DFT results

Compound  Space group  Case  Method  Remark  E$_{form}$ [eV]
InPd  Pm$\bar{3}$m, no. 221  neutral In-site vacancy, In-rich  r²SCAN  ends as Pd on In's site beside a vacancy of Pd  0.94
GaFe$_5$  Cmmm, no. 65  neutral Ga-site vacancy, Ga-rich  r²SCAN  ends as Fe on Ga's site beside a vacancy of Fe  1.52
TiCa$_2$O$_4$  Pnma, no. 62  neutral Ca-site vacancy, site 4a at 0 0 0, Ca-rich  r²SCAN  -  10.37
Mn$_2$PO$_4$Cl  Pna2$_1$, no. 33  neutral O-site vacancy, site 4a at 0.23 0.04 0.35, O-rich  r2SCAN+U  -  4.76
Ru$_7$Mo  P$\bar{6}$m2, no. 187  neutral Ru-site vacancy, site 3j at 0.5 0.5 0, Ru-rich  r²SCAN  -  2.81
IrRhScSi₂  I4̄m2, tetragonal  neutral Sc monovacancy (V_Sc), under scandium-rich conditions  r²SCAN  -  3.74
ZnYAsO  P4/nmm, no. 129  neutral Zn-site vacancy, Zn-rich  r²SCAN  -  1.15
Zr5AlPb2  I4/mcm  neutral Pb vacancy, Pb-rich  r²SCAN  -  3.21
Zn$_2$SeS  P$\bar{4}$m2, no. 115  neutral S-site vacancy, S-rich  r²SCAN  -  4.08
InHg$_2$CuS$_4$  Pmn2$_1$, no. 31  neutral Cu-site vacancy, Cu-rich  r²SCAN  -  1.12
MgAl2O4 spinel  Fd-3m  neutral Mg vacancy, Mg-rich  r²SCAN  -  9.88
Y2C3  I-43d  neutral C vacancy, C-rich  r²SCAN  -  0.69
YGd$_3$O$_6$  R$\bar{3}$, no. 148  neutral Gd-site vacancy, Gd-rich  r²SCAN  -  13.75
mullite-type Al$_5$O$_9$B  -  neutral B-site vacancy, B-rich  r²SCAN  -  10.88
luzonite-type GaIn$_3$As$_4$  P$\bar{4}$3m, no. 215  neutral In-site vacancy, In-rich  r2SCAN+rVV10  -  3.64
Cu₂NdGe₂  I4/mmm, tetragonal  neutral Nd monovacancy (V_Nd), under neodymium-rich conditions  r²SCAN  -  4.54